Calculated properties

| Formula | Symmetry | Case | Functional | Remark | Result |
|---|---|---|---|---|---|
| WIrRh | - | (010) film, about 9 Å thick (on the ordered crystal's own axes), with Ni for the outermost Ir | PBEsol | - | average DOS within approximately ±0.2 eV of the Fermi level 0.966 states/eV per atom |
| Pd2Al | - | (001) film, about 15 Å thick, with Pt for the outermost Pd | HSE06 | doubtful | average DOS within approximately ±0.2 eV of the Fermi level 0.289 states/eV per atom |
| RuFe₂Al₃ | P4/mmm | - | r²SCAN | - | average DOS within approximately ±0.2 eV of the Fermi level 0.814 states/eV per atom; electron spin polarization in an energy window around E_F -55.96 %; largest local magnetic moment (spin contribution) 1.760 Bohr magnetons |
| (001)-oriented Cr₃Rh₄ surface | C2/m | 11.6-Å-thick slab | HSE06 | - | average DOS within approximately ±0.2 eV of the Fermi level 0.841 states/eV per atom |
| (010)-oriented La₅RuSn₂ surface | Pbam | 12.5-Å-thick slab | HSE12s | - | average DOS within approximately ±0.2 eV of the Fermi level 0.858 states/eV per atom |
| (110)-oriented SrCd₂ surface | Imma | 8.5-Å-thick slab | r²SCAN | - | average DOS within approximately ±0.2 eV of the Fermi level 0.678 states/eV per atom |
| (001)-oriented CoPt surface | P4/nmm | 7.2-Å-thick slab | HSE06 | doubtful: the cells may be in different spin or electronic states, so their differences needn't come from the stated change | average DOS within approximately ±0.2 eV of the Fermi level 0.334 states/eV per atom; electron spin polarization in an energy window around E_F -24.07 %; largest local magnetic moment (spin contribution) 2.259 Bohr magnetons |
| SrNiCu₂ | R3m | - | HSE06 | - | average DOS within approximately ±0.2 eV of the Fermi level 0.340 states/eV per atom; average band velocity magnitude at E_F 7.143 10⁵ m/s |